When NbW3O8 (Cm) is calculated with GGA-PBEsol, the volumetric mass density is 8.703 g/cc, the mean NN distance is 1.936 Å, the cell length a is 12.04 Å, the unit cell dimension b is 3.997 Å, the unit-cell parameter c is 6.565 Å and the β (conventional cell) is 111.1 degrees.
When gaspéite (nickelous carbonate) (AFM, alternating (0001) planes) is calculated with GGA-PBE, the volumetric mass density is 4.277 g/cc and the mean NN distance is 1.454 Å. In the lab, NiCO3 (R-3c) shows a density of 4.3886 g/cm³ (X-ray density).
When orthorhombic AsBaIZn (No. 25) is calculated with GGA-PBEsol, the volumetric mass density is 4.451 g/cc, the mean NN distance is 2.853 Å, the cell length a is 4.354 Å, the unit cell dimension b is 6.472 Å, the unit-cell parameter c is 5.355 Å and the Ba-site bond length averaged over the 4 nearest neighbours is 3.344 Å.
When CdCl2-type cobaltous chloride is calculated with rev-vdW-DF2, the volumetric mass density is 3.603 g/cc, the mean NN distance is 2.414 Å, the cell length a is 3.474 Å, the unit-cell parameter c is 17.17 Å and the Co-site bond length averaged over the 4 nearest neighbours is 2.414 Å. Experiment gives it a density of 3.36 g/cm³ (hexagonal, 298 K) and a = 3.544 Å (CdCl2 type).
When cubic InLi2Pd (No. 216) is calculated with GGA-PBEsol, the volumetric mass density is 6.216 g/cc, the mean NN distance is 2.732 Å, the cell length a is 6.310 Å and the Pd-site bond length averaged over the 8 nearest neighbours is 2.732 Å.
When tetragonal HfO8SnZr2 (No. 121) is calculated with GGA-PBEsol, the volumetric mass density is 7.526 g/cc, the mean NN distance is 2.040 Å, the cell length a is 5.071 Å, the unit-cell parameter c is 10.43 Å and the Sn-site bond length averaged over the 4 nearest neighbours is 1.986 Å.
We ran GGA-PBEsol on cubic Al3GaN4 (No. 215) (+1.6% (001) biaxial strain) and found that its volumetric mass density is 3.958 g/cc, its mean NN distance is 1.911 Å, its shortest Al–X distance (X in the first shell) is 1.904 Å, its maximum first-shell bond length around aluminum is 1.904 Å and its strain perpendicular to the (001) plane is -1.820 %.
When LiCuInS3 (Imm2) is calculated with GGA-PBE, the volumetric mass density is 4.046 g/cc, the mean NN distance is 2.391 Å, the cell length a is 3.608 Å, the unit cell dimension b is 4.503 Å, the unit-cell parameter c is 14.22 Å and the Li-site bond length averaged over the 7 nearest neighbours is 2.884 Å.
When tetragonal CuTiZr (No. 107) is calculated with GGA-PBEsol, the volumetric mass density is 6.703 g/cc, the mean NN distance is 2.699 Å, the cell length a is 3.051 Å, the unit-cell parameter c is 10.79 Å and the Ti-site bond length averaged over the 13 nearest neighbours is 2.907 Å.
We ran GGA-PBE on VSiC2 (P3m1) (spins alternating (10-10) planes) and found that its volumetric mass density is 3.849 g/cc and its mean NN distance is 1.914 Å.
When PbZn3S4 (R3m) is calculated with GGA-PBEsol, the volumetric mass density is 4.988 g/cc, the mean NN distance is 2.378 Å, the cell length a is 3.845 Å, the unit-cell parameter c is 41.47 Å and the Zn-site bond length averaged over the 4 nearest neighbours is 2.337 Å.
When Ca2NiVO6 (P4/mmm) is calculated with GGA-PBE, the volumetric mass density is 4.395 g/cc, the mean NN distance is 2.005 Å, the cell length a is 3.818 Å, the unit-cell parameter c is 7.408 Å and the Ni-site bond length averaged over the 6 nearest neighbours is 1.898 Å.
We ran GGA-PBEsol on monoclinic CoHfNiSi2 (No. 5) and found that its volumetric mass density is 8.945 g/cc, its mean NN distance is 2.345 Å, its cell length a is 5.225 Å, its unit cell dimension b is 15.63 Å, its unit-cell parameter c is 5.469 Å and its β (conventional cell) is 118.5 degrees.
When Ba3ZrPb2O9 (P4/mmm) is calculated with GGA-PBE, the volumetric mass density is 7.378 g/cc, the mean NN distance is 2.314 Å, the cell length a is 4.305 Å, the unit-cell parameter c is 12.89 Å and the Pb-site bond length averaged over the 5 nearest neighbours is 2.159 Å.
When tetragonal BaTiO3 (P4mm) is calculated with GGA-PBEsol, the volumetric mass density is 6.071 g/cc, the mean NN distance is 2.092 Å, the cell length a is 3.968 Å and the Ba-site bond length averaged over the 8 nearest neighbours is 2.796 Å. As measured, it has a density of 5.9 g/cm³ and a = 3.995, c = 4.034 Å (tetragonal, phase stable 278-393 K).
When antiperovskite CInY3 (+1.2% (110) biaxial strain) is calculated with r²SCAN, the volumetric mass density is 5.388 g/cc, the mean NN distance is 2.671 Å, the shortest In–X distance (X in the first shell) is 3.461 Å, the maximum first-shell bond length around indium is 3.520 Å and the strain perpendicular to the (110) plane is -0.484 %.